At the r2SCAN+rVV10 level, a C atom (in CH3; bonded to 3 H, and to 3 Ru of the surface) of the adsorbed product of the step SiMe3* → SiMe2* + Me* (earlier: SiMe3(NMe2) dissociates at its bond to NMe2) on clean Ru(0001) surface (coverage 0.99 per nm²) (remark: the product may have lower forms) shows a shortest C–H bond length of 1.11 Å, a longest C–H bond length of 1.12 Å, a shortest C–Ru_surf bond distance of 2.26 Å, a d<sub>max</sub>(C–Ru_surf) of 2.33 Å and a vertical distance above the highest heavy atom of the adsorbate-free surface of 1.7 Å. At the r2SCAN+rVV10 level, a C atom (in C9H23Al2O2; bonded to 3 H and Al; one of 3 alike) of the adsorbed product of the step O-SiMe3* + [AlMe2(OiPr)]2 → O-Al2Me3(OiPr)2* + SiMe4 (earlier: SiMe3(NMe2) binds at O-H and loses NMe2 as HNMe2) on α-cristobalite SiO<sub>2</sub> (101) with silanol number α<sub>OH</sub> = 4.9 nm⁻² (single silanols) (coverage 0.61 per nm²) (remark: the product may have lower forms) shows a shortest C–H bond length of 1.09 Å, a longest C–H bond length of 1.10 Å, a length of the C–Al bond of 1.96 Å and a vertical distance above the highest heavy atom of the adsorbate-free surface of 1.6 Å. According to r2SCAN+rVV10, a C atom (in CH3; bonded to 3 H, and to Al of the surface) of reacted InMe3 (split into C2H6In (on O) and CH3 (on Al)) on amorphous Al2O3 with 7.2 OH per nm² (coverage 0.90 per nm²) (remark: one small patch, and a learned potential made the glass; the surface is metastable, as it has a lower form; other products may be lower) has a shortest C–H bond length of 1.09 Å, a longest C–H bond length of 1.10 Å, an interatomic distance of the C-Al bond (adsorbate to substrate) of 1.97 Å and a vertical distance above the highest heavy atom of the adsorbate-free surface of 0.2 Å. At the r2SCAN+rVV10 level, a C atom (bonded to 3 H and O) of intact adsorbed SiMe3(OMe) on hydroxylated monoclinic HfO2(-111), with 2.3 terminal OH and 2.3 bridging OH per nm² (coverage 0.76 per nm²) (remark: at best metastable, as a reacted form is lower) shows a shortest C–H bond length of 1.08 Å, a longest C–H bond length of 1.09 Å, a length of the C–O bond of 1.45 Å and a vertical distance above the highest heavy atom of the adsorbate-free surface of 1.4 Å. According to r2SCAN+rVV10, a C atom (bonded to 2 H and 2 C) of intact adsorbed (3-dimethylaminopropyl)dimethylindium on bare amorphous InGaZnO4 (coverage 0.86 per nm²) (remark: one small patch, and a learned potential made the glass; partly dissociated, with a bond stretched by over 18%; at best metastable, as a reacted form is lower) has a shortest C–H bond length of 1.09 Å, a longest C–H bond length of 1.10 Å, a shortest C-C bond distance of 1.52 Å, a maximum C–C bond length of 1.53 Å and a vertical distance above the highest heavy atom of the adsorbate-free surface of 0.7 Å. At the r2SCAN+rVV10 level, a C atom (in C4H14N3Ti; bonded to 3 H and N; one of 4 alike) of the adsorbed product of the step N-Ti(NMe2)3* + NH3 → N-Ti(NH2)(NMe2)2* + HNMe2 (earlier: Ti(NMe2)4 binds at N-H and loses NMe2 as HNMe2) on β-Si3N4(0001) with 6.0 NH2 and 6.0 NH per nm² (coverage 0.67 per nm²) (remark: the product may have lower forms) shows a shortest C–H bond length of 1.09 Å, a longest C–H bond length of 1.10 Å, a length of the C–N bond of 1.45 Å and a vertical distance above the highest heavy atom of the adsorbate-free surface of 2.4 Å. According to r2SCAN+rVV10, a C atom (in C2H5; bonded to 3 H and C) of reacted AlEt3 (split into C4H10Al (on O) and C2H5 (on Mo)) on Mo(110) with one threefold-site O atom per two top-layer Mo atoms (2×1 periodicity) (coverage 0.89 per nm²) (remark: other products may be lower) has a shortest C–H bond length of 1.09 Å, a longest C–H bond length of 1.10 Å, an internuclear distance of the carbon-carbon bond of 1.52 Å and a vertical distance above the highest heavy atom of the adsorbate-free surface of 1.7 Å. At the r2SCAN+rVV10 level, a C atom (in C4H11NSi; bonded to 2 H, N and C; one of 2 alike) of reacted SiH3(NEt2) (split into C4H11NSi (on Al and Ru) and 2 × H (on Ru)) on clean RuAl(110) surface (coverage 1.00 per nm²) (remark: other products may be lower) shows a shortest C–H bond length of 1.09 Å, a longest C–H bond length of 1.10 Å, a length of the C–N bond of 1.49 Å, an internuclear distance of the carbon-carbon bond of 1.52 Å and a vertical distance above the highest heavy atom of the adsorbate-free surface of 3.0 Å. According to r2SCAN+rVV10, a C atom (bonded to 3 H and N; C-N 1.46 Å; one of 2 alike) of intact adsorbed SiMe2(NMe2)2 on Ir(111) with a quarter monolayer of O adsorbed at fcc hollows in a (2×2) pattern (coverage 0.98 per nm²) has a shortest C–H bond length of 1.09 Å, a longest C–H bond length of 1.10 Å and a vertical distance above the highest heavy atom of the adsorbate-free surface of 2.6 Å.